## orthorhombic SrTiO3 (space group Amm2), at 6 gigapascals
GGA-PBEsol results
remark: doubtful
shortest Sr–neighbor distance in the first coordination shell: 2.723 Å
longest Sr–X distance (X = first-shell neighbor): 2.732 Å

## monoclinic ordered Ba0.5Sr0.5TiO3 (space group Cm)
GGA-PBEsol results
shortest Sr–neighbor distance in the first coordination shell: 2.672 Å
longest Sr–X distance (X = first-shell neighbor): 2.902 Å